First-principles data

hexagonal MnPtGa / DFT (PBEsol) / density of states N(E) averaged over approximately E_F ± 0.2 eV: 0.632 states/eV per atom / spin polarization near the Fermi level: -31.88 % / largest local magnetic moment (spin contribution): 3.456 μB
AsTaO4 [Cmmm, #65] / DFT (PBEsol) / lattice constant a: 6.731 Å / b-axis lattice constant: 6.898 Å / c lattice constant: 3.107 Å / ρ: 7.364 g/cc / mean distance to the closest neighbouring atom: 2.004 Å / shortest Ta–neighbor distance in the first coordination shell: 1.963 Å
TiAuCu2 [P4/mmm, #123], -3% biaxial (001) strain at constant perpendicular cell length / DFT (PBEsol) / magnetization M: 0.1 μ_B/atom
lithium tantalate [Cmcm, #63] / HSEsol / calculated lowest direct band-gap energy E_dir: 5.251 eV; vs lab value: LiTaO3 (R3c): smallest direct gap = 4.9 eV (298 K)
TlGaBi2 [P4/mmm, #123], constrained to the TlInBi2 lattice / DFT (PBEsol) (remark: doubtful: the k-mesh, or the interpolation on it, may be too coarse) / density of states N(E) averaged over approximately E_F ± 0.2 eV: 0.509 states/eV per atom / average Fermi velocity: 6.658 10⁵ m/s
TiSi2N4 [I-42d], on the lattice of GeSi2N4 / GFN1-xTB (tight binding) / calculated lowest direct band-gap energy E_dir: 1.069 eV
ScTiH4 [R-3m, #166] / DFT (PBE) / average volume per atom: 8 Å^3/atom
indium monosulfide [C2/m, #12], constrained to the InSe lattice / WC / hole effective mass m_h* harmonically averaged over directions: 0.407 m_0
TaAl5 [R-3c, #167], +2.25% [0001] uniaxial strain, lateral dimensions fixed / DFT (PBEsol) / mean distance to the closest neighbouring atom: 2.769 Å / shortest Ta–neighbor distance in the first coordination shell: 2.790 Å / longest center-to-vertex distance in the Ta coordination polyhedron: 2.893 Å
MoReSe4, nanosheet, uniaxial strain of +0.75% parallel to the shortest primitive vector / WC / density of states N(E) averaged over approximately E_F ± 0.2 eV: 0.499 states/eV per atom
BSbO4 [P3121] / DFT (r2SCAN) / ρ: 4.741 g/cc / mean distance to the closest neighbouring atom: 1.542 Å / lattice constant a: 4.659 Å / c lattice constant: 10.99 Å / mean distance between the antimony site and the 4 closest atoms: 1.885 Å
antimony trifluoride [Pm-3m, #221] / DFT (PBE) / ρ: 3.428 g/cc / mean distance to the closest neighbouring atom: 2.212 Å / lattice constant a: 4.424 Å / mean distance between the antimony site and the 6 closest atoms: 2.212 Å; vs lab value: SbF3 (Ama2): density = 4.38 g/cm³
wurtzite aluminum nitride [P63mc, #186], +1% [0001] uniaxial strain, lateral dimensions fixed / HSE06@PBE / calculated E_gap: 5.5 eV; vs lab value: unstrained AlN (2H, P63mc): band gap = 6.2 eV (direct)
HfNb2CN2 [P-3m1, #164] / MACE-MPA-0 (machine-learned potential) (remark: without LO-TO splitting) / highest Γ-point phonon frequency: 515 cm^-1
ordered Sn0.5Ge0.5N [Ima2, #46], under biaxial strain of -0.5% in the (001) plane / DFT (PBE) / calculated E_gap: 0.8 eV
chalcopyrite copper gallium sulfide / DFT (PBEsol) / calculated lowest direct band-gap energy E_dir: 0.625 eV; vs lab value: band gap = 2.44 eV (chalcopyrite)
BiSbSe3 [Cm, #8], at 6 gigapascals / PET-OMat-S+D3(BJ) (machine-learned potential) / average volume per atom: 24 Å^3/atom
ordered Sn0.5Ge0.5 [P63mc, #186] / DFT (PBE) / lowest zone-centre optic mode frequency (negative when imaginary): 38.18 cm^-1
Na2AgAl3O6 [C2/c, #15] / DFT (PBEsol) / effective mass of electrons: 0.40 m_0
ordered Cd0.5Zn0.5Te [P3m1, #156], [11-20] axis strained uniaxially by -1% / DFT (PBE) (remark: without LO-TO splitting) / highest Γ-point phonon frequency: 165 cm^-1
La2ScTiO6 [Fm-3m] / DFT (PBE) / average volume per atom: 13 Å^3/atom
ordered Al0.25Ga0.75Sb0.25P0.75 [R3m, #160] / HSEsol / calculated lowest direct band-gap energy E_dir: 1.094 eV
RuNi2Si6 [I4/mmm] / RPBE / density of states N(E) averaged over approximately E_F ± 0.2 eV: 0.286 states/eV per atom
indium bismuthide [P4/nmm, #129] / DFT (PBEsol) / lattice constant a: 4.897 Å / c lattice constant: 4.871 Å / ρ: 9.206 g/cc / mean distance to the closest neighbouring atom: 3.131 Å / minimum pair distance r_min around Bi sites: 3.131 Å; vs lab value: a = 5, c = 4.77 Å (PH4I type (B10))